Calculations on the reaction Ru(chd)(CO)3(g) + 3 N2O(g) → Ru(s) + C6H6(g) + 3 CO2(g) + H2(g) + 3 N2(g) (chd: 1,3-cyclohexadiene) with r²SCAN+rVV10//rev-vdW-DF2 (remark: this method missed its lab check, putting depositions too far uphill) yield a ZPE-uncorrected reaction energy (electronic energies only) of -8.04 eV, a Gibbs free energy of reaction at 200 °C and 1 bar partial pressure of each gas of -10.83 eV, a Gibbs free energy of reaction at 300 °C and 1 bar partial pressure of each gas of -11.34 eV and a Gibbs free energy of reaction at 400 °C and 1 bar partial pressure of each gas of -11.85 eV.
With RPBE//rev-vdW-DF2, we obtain for the reaction MoO2(acac)2(g) + 2 SiH4(g) → Mo(s) + 2 Hacac(g) + 2 SiO(g) + 3 H2(g) (Hacac: acetylacetone (enol), acac: acetylacetonate) (remark: this method missed its lab check, putting depositions too far uphill) a ZPE-uncorrected reaction energy (electronic energies only) of 2.68 eV, a Gibbs free energy of reaction at 200 °C and 1 bar partial pressure of each gas of -0.11 eV, a Gibbs free energy of reaction at 300 °C and 1 bar partial pressure of each gas of -0.67 eV and a Gibbs free energy of reaction at 400 °C and 1 bar partial pressure of each gas of -1.23 eV.
Calculations on the reaction Rh(hfac)(CO)2(g) + CH3CH(CH3)OH(g) → Rh(s) + 1/2 Hhfac(g) + CH3C(CH3)O(g) + CHF3(g) + 1/4 C2H4(g) + 3 CO(g) (Hhfac: hexafluoroacetylacetone (enol), hfac: hexafluoroacetylacetonate) with optB88-vdW//rev-vdW-DF2 (remark: this method missed its lab check, putting depositions too far uphill) yield a ZPE-uncorrected reaction energy (electronic energies only) of 2.34 eV, a Gibbs free energy of reaction at 200 °C and 1 bar partial pressure of each gas of -0.83 eV, a Gibbs free energy of reaction at 300 °C and 1 bar partial pressure of each gas of -1.43 eV and a Gibbs free energy of reaction at 400 °C and 1 bar partial pressure of each gas of -2.02 eV.